Compound	System	Functional	Remark	Result
polar orthorhombic (Pca21) Hf0.5Zr0.5O2 with W on 12.5% of the cation sites and compensating vacancies on 6.25% of the cation sites	stress-free, one quasi-random Zr14Hf12W4O64 cell, single domain, axis 1 the long one and 3 along the polarization as counted from fluorite	r²SCAN	not checked against measurements; the polar phase is strongly distorted; uncertain, as one strain is very soft; functionals disagree widely	piezoelectric constant d33 -3.3 pm/V
hydroxylated monoclinic ZrO2(-111), with 4.5 bridging OH per nm²	reaction O-H* + HfCp2Me2 → O-Hf(C5H5)2Me* + CH4 (HfCp2Me2 = bis(cyclopentadienyl)dimethylhafnium), 1.33 nm² cell, gas at 10 Pa	transition-state theory on HSE06-D3(BJ)//r2SCAN+rVV10	r2SCAN+rVV10 missed its lab check on sticking probabilities; includes a rearrangement of the surface	log10 of the net rate per site in s⁻¹, ignoring competing reactions (150 °C) 4.1; log10 of the net rate per site in s⁻¹, ignoring competing reactions (250 °C) 4.1; log10 of the net rate per site in s⁻¹, ignoring competing reactions (350 °C) 4.0; log10 of the net rate per site in s⁻¹, ignoring competing reactions (450 °C) 3.7